* Ta3Fe (Pm-3n): HISS density of states within about 0.2 eV of the Fermi level 0.487 states/eV per atom, shear modulus (Hill average) 52.33 GPa, Young's modulus (Hill average) 146.6 GPa, elastic constant C11 438.3 GPa, elastic constant C12 151.6 GPa, elastic constant C44 22.43 GPa
* Nb3 Te4 V2 (Cm, no. 8): HSE06 density of states within about 0.2 eV of the Fermi level 0.477 states/eV per atom
* Ti3Pd3Si2Ge (P-6): r2SCAN density of states within about 0.2 eV of the Fermi level 0.500 states/eV per atom
* Ce1 In1 Zn1 (P63/mmc, no. 194), biaxially strained by +2.25% in the (11-20) plane: r2SCAN (remark: doubtful: it relaxed to a cell whose proportions differ from the given one's by over 8%) density of states within about 0.2 eV of the Fermi level 2.530 states/eV per atom, spin polarisation near the Fermi level 82.51 %, largest spin moment on one atom 0.838 μB, energy relative to the unstrained cell 8.146 meV/atom, mean in-plane stress, positive in tension 2.553 GPa
* S2 Sn1 W1 Y4 (P2/m, no. 10): HSE06 density of states within about 0.2 eV of the Fermi level 0.405 states/eV per atom, shear modulus (Hill average) 40.29 GPa, Young's modulus (Hill average) 103.7 GPa, Poisson's ratio (Hill average) 0.286, longitudinal speed of sound in a polycrystal 4.596 km/s, transverse speed of sound in a polycrystal 2.515 km/s
* Nb2 S1 Se5 Sn1 (P3m1, no. 156): TASK density of states within about 0.2 eV of the Fermi level 0.490 states/eV per atom
* Co1 Cu1 Ti1 (I4mm, no. 107), (001) in-plane biaxial strain of +2.4%, no out-of-plane cell relaxation: r2SCAN-L density of states within about 0.2 eV of the Fermi level 0.724 states/eV per atom, mean Fermi velocity 2.281 10⁵ m/s, spin polarisation near the Fermi level -43.14 %, largest spin moment on one atom 0.907 μB
* TiTa2NiSi4 (Pm): r2SCAN density of states within about 0.2 eV of the Fermi level 0.327 states/eV per atom
* Au1 Bi4 Pd5 (Immm, no. 71), at 4 GPa: BEEF-vdW density of states within about 0.2 eV of the Fermi level 0.460 states/eV per atom
* TaC2 (P6/mmm), on the lattice of TaB2: HSE06 density of states within about 0.2 eV of the Fermi level 0.388 states/eV per atom, mean Fermi velocity 9.508 10⁵ m/s
* Cu1 Mg1 Rh1 Zn1 (Pmmm, no. 47): LDA (VWN) density of states within about 0.2 eV of the Fermi level 0.275 states/eV per atom, mean Fermi velocity 6.534 10⁵ m/s
* Au4 Ni1 (Immm, no. 71), keeping the PdAu4 lattice: PBEsol density of states within about 0.2 eV of the Fermi level 0.614 states/eV per atom
* Cd4Sb2Se (I4/mmm): r2SCAN+D3(BJ)-ATM+SOC density of states within about 0.2 eV of the Fermi level 0.374 states/eV per atom
* SrLi4Ge3 (P4/mmm), on the lattice of SrMg4Ge3: r2SCAN density of states within about 0.2 eV of the Fermi level 0.481 states/eV per atom
* Co2 Mg3 Y1 (P6/mmm, no. 191): HSE03 density of states within about 0.2 eV of the Fermi level 0.549 states/eV per atom, spin polarisation near the Fermi level -12.41 %, elastic constant C11 42.26 GPa, elastic constant C12 95.33 GPa, elastic constant C13 42.46 GPa, elastic constant C33 104.2 GPa
* TaNi7 (Fm-3m), +3% uniaxial strain along [110]: r2SCAN density of states within about 0.2 eV of the Fermi level 0.842 states/eV per atom, spin polarisation near the Fermi level -76.49 %, largest spin moment on one atom 0.985 μB